Simulation summary

formula & symmetry & theory & result & experiment \\
\hline
Li3AuS2 & Ibam & r²SCAN & mean Bader basin volume (Li) 3.6 Å³; mean Bader basin volume (Au) 27.2 Å³; mean Bader basin volume (S) 32.2 Å³ & - \\
TiNi4Pt & F-43m & r2SCAN+SOC & spin magnetisation 0.20 T & - \\
P2SeO7 & Pa-3 & r2SCAN shifted to the HSE06 gap & onset of direct absorption at 10 per μm 4.99 eV; direct absorption at 589 nm 0.00 per μm; efficiency of an ideal solar cell 0.5 μm thick by direct absorption 0.0 % & - \\
MgPd$_3$Ga & Cmcm & r²SCAN & colour CIELAB (L*) 79; colour CIELAB (a*) 6; colour CIELAB (b*) 9; colour CIELAB (C*) 10 & - \\
LiHCl2 & Cm & r²SCAN & r2SCAN gap without the coupling 6.48 eV & - \\
Y$_4$AgInO & Cmcm & r²SCAN & absorption of a small sphere in water (400 to 700 nm) 23 μm²/μm³; absorption of a small sphere in water (700 to 1350 nm) 4.8 μm²/μm³ & - \\
V$_3$W & Fm$\bar{3}$m & r²SCAN & bulk modulus 189 GPa & - \\
SrRhIr & Imma & r²SCAN & interband ε2 (3 eV) 9.3; interband ε2 (5 eV) 6.4 & - \\
Cs$_2$USb$_2$S$_6$ & C2/m & r2SCAN+rVV10 & band centre from the valence band top (filled shells, Sb 5s) -8.43 eV; electrons per atom (filled shells, Sb 5p) 2.7; electrons per atom (filled shells, S 3p) 4.5; band centre from the valence band top (filled shells, S 3p) -1.99 eV & - \\
Ba2CoTiO6 & C2/m & r2SCAN+U & electrons per atom (filled shells, Ba 5p) 5.9; band centre from the valence band top (filled shells, Ba 5p) -10.49 eV; electrons per atom (filled shells, Co 3d) 6.8; band centre from the valence band top (filled shells, Co 3d) -4.72 eV; electrons per atom (filled shells, Ti 3d) 2.0; band centre from the valence band top (filled shells, Ti 3d) -2.81 eV & - \\
C17H20O3 & P-1 & HSE & theoretical least direct gap 4.20 eV; theoretical band gap with spin-orbit coupling 4.20 eV & - \\
C10H10Cl2CuN2 & P21/c & r2SCAN+rVV10 & quadrupole coupling size (Cu) 51.5 MHz; highest NQR line (Cu) 25.8 MHz; field gradient Vzz (Cl) 11.5 ×10²¹ V/m²; field gradient's asymmetry (Cl) 0.41; quadrupole coupling size (Cl) 22.6 MHz; highest NQR line (Cl) 11.6 MHz & - \\
CaZrNi10 & Pmmm & r²SCAN & states at the Fermi level per eV per atom of its element (Ca 3d) 0.16; states at the Fermi level per eV per atom of its element (Zr 4d) 0.47; states at the Fermi level per eV per atom of its element (Ni 3d) 0.72 & - \\
Sr$_6$PtBi$_2$ & P$\bar{6}$2m & r2SCAN+rVV10 & mean Bader basin volume (Sr) 23.9 Å³; mean Bader basin volume (Pt) 59.9 Å³; mean Bader basin volume (Bi) 59.8 Å³ & - \\
Ba2VO(PO4)2 & C2/c & r2SCAN+U & gap slope with pressure 12.5 meV/GPa; theoretical gap slope with log volume -0.70 eV; theoretical least direct gap slope with log volume -0.79 eV; log moment slope with log volume 0.09; hydrostatic bulk modulus 56.0 GPa & - \\
Fr$_4$NaCl$_5$ & R$\bar{3}$m & r2SCAN+rVV10 & mean Bader basin volume (Fr) 43.8 Å³; mean Bader basin volume (Na) 11.1 Å³; mean Bader basin volume (Cl) 38.7 Å³ & - \\
Cu3Sn & Cmcm & r²SCAN & formation energy 0.0 eV per atom & Cu3Sn (ε): formation enthalpy -30 kJ/mol, or -0.0777 eV/atom \\
Er5Ni2In4 & Pbam & r²SCAN & resistivity times mean free path along worst axis 49.5 ×10⁻¹⁶ Ω m² & - \\
MnPd$_5$Pt$_6$ & Immm & r²SCAN & elastic constant (C11) 277 GPa; elastic constant (C12) 179 GPa; elastic constant (C13) 204 GPa; elastic constant (C22) 273 GPa; elastic constant (C23) 180 GPa; elastic constant (C33) 281 GPa & - \\
Sr$_2$CuZn$_3$ & Fmmm & r²SCAN & mean Bader basin volume (Sr) 20.8 Å³; mean Bader basin volume (Cu) 25.5 Å³; mean Bader basin volume (Zn) 26.6 Å³ & - \\
CaYAu$_2$ & Amm2 & r²SCAN & electrons per atom (filled shells, Y 4d) 2.2; band centre from the Fermi level (filled shells, Y 4d) -2.32 eV; electrons per atom (filled shells, Au 5d) 9.7; band centre from the Fermi level (filled shells, Au 5d) -4.96 eV & - \\
Pd$_4$Pt$_3$Cu$_2$ & C2/m & r²SCAN & interband ε2 (3 eV) 11; interband ε2 (5 eV) 5.0 & - \\
Yb$_3$Co$_2$H$_{12}$ & P$\bar{3}$m1 & r²SCAN & sizes of spin moments (with spin-orbit coupling, Yb) 0.12 μB; sizes of spin moments (with spin-orbit coupling, Co) 0.18 μB; net spin moment (with spin-orbit coupling) 0.10 μB per formula unit & - \\
Rb$_6$BiSb & P$\bar{6}$m2 & r2SCAN shifted to the HSE06 gap+SOC & refractive index at long wavelengths 2.87; electronic permittivity 8.26; refractive index at 589 nm 2.53; birefringence at long wavelengths 0.229; birefringence at 589 nm 0.343; onset of direct absorption at 1 per μm 0.42 eV & - \\
monoclinic HfMo$_2$O$_8$ & C2/c & r²SCAN & distance to the next valence band 0.00 eV & - \\
Ba$_2$Au$_7$Ge & P$\bar{4}$m2 & r²SCAN & shear modulus 9.9 GPa; Young's modulus 28.4 GPa; Poisson ratio 0.44; density 11.7 g/cm³; hydrostatic bulk modulus 73.1 GPa; universal anisotropy index 2.0 & - \\
Cu2CdO3 & Pmmn & r2SCAN+U & magnetic moment 0.0 μB per atom & - \\
Cs$_4$NaHf$_3$H$_2$F$_{19}$ & P2$_1$/m & r²SCAN & theoretical band gap 7.8 eV & - \\
RbThS2F & P21/m & r2SCAN+rVV10 & electron mass (along b) 0.85 m_e; electron mass (along c) 1.0 m_e & - \\
PdZn$_5$ & P$\bar{6}$2m & r²SCAN & elastic constant (C11) 164 GPa; elastic constant (C12) 91.0 GPa; elastic constant (C13) 88.4 GPa; elastic constant (C33) 201 GPa; elastic constant (C44) 55.2 GPa & - \\
Pt$_3$Cu$_4$ & Imm2 & r²SCAN & mean Bader charge (Pt) -0.35 e; mean Bader charge (Cu) 0.26 e & - \\
InIrO$_4$ & P2$_1$/c & r²SCAN & largest spin moment within a sphere 0.58 μB; best other order less best altermagnet -8.6 meV per magnetic atom & - \\